the reaction HCOOH* → COOH* + H* on Ru(0001) precovered with 1.9 chd per nm², 1.59 nm² cell, chd: 1,3-cyclohexadiene
functional: rev-vdW-DF2
remark: this method missed its lab check on clean surfaces' barriers; any barrier to entering the layer is left out
energy of the activated complex relative to the reactant in the gas phase: -0.52 eV